First-principles data

When a neutral vacancy on the Ba sublattice (V_Ba) (site 1 of 2) in trigonal Ba3 O9 Sc1 Ti2 (P-3m1) (30-atom supercell, elemental reference states) is calculated with r2SCAN (remark: doubtful), the energy of formation is 9.55 eV.
When a neutral vacancy on the W sublattice (V_W) in tetragonal Cr2 N1 Pt1 W1 (P4/mmm) (40-atom supercell, elemental reference states) is calculated with PBEsol, the energy of formation is 0.98 eV.
When a neutral Ar interstitial in KNaIn2I4 (P2/m) (32-atom cell, from the pure elements) is calculated with HSE06, the energy of formation is 0.77 eV.
We ran MACE-MPA-0 (machine-learned potential) on the neutral Xe interstitial (Xe_i) in rhombohedral Ca1 Cs1 N3 O6 (R3) (44-atom supercell, elemental reference states) and found that its energy of formation is 2.45 eV.
We ran PBEsol on a neutral vacancy on the P sublattice (V_P) (site 1 of 3) in monoclinic ordered Ta0.125Nb0.875As0.375P0.625 (C2) (32-atom supercell, elemental reference states) and found that its energy of formation is 4.73 eV.
When the neutral Li interstitial (Li_i) in monoclinic Ge4 Si3 (Cm) (42-atom supercell, Ge-rich conditions) is calculated with r2SCAN, the energy of formation is 0.46 eV.
We ran HSE06 on the neutral C interstitial (C_i) in orthorhombic Au6 In1 Sn3 (Cmc21) (40-atom supercell, elemental reference states) (remark: doubtful: it includes the strain energy of another functional's geometry) and found that its energy of formation is 3.92 eV.
When a neutral vacancy on the Ge sublattice (V_Ge) (next to 3 Ge and 1 Si) in orthorhombic ordered Sn0.125Ge0.625Si0.25 (Pmm2) (32-atom supercell, elemental reference states) is calculated with MACE-MPA-0 (machine-learned potential), the energy of formation is 1.96 eV.